Computed values

Formula & Symmetry & System & Theory & Remark & Result & measured \\
\hline
β-vanadia & P2_1/m & Sc on the vanadium site (Sc_V) (4-fold site), 1 in every 8 substituted & HSE06+D3(BJ) & doubtful & calculated widest band gap in the vicinity of the Fermi level 1.447 eV & undoped V2O5 (Pmmn): band gap 2.2 eV \\
CaNb2O6Sr(100) slab & I-42m & 11.2 Å slab & HSE06 & doubtful: it includes the strain energy of another functional's geometry & specific surface energy 1.27 J m⁻² & - \\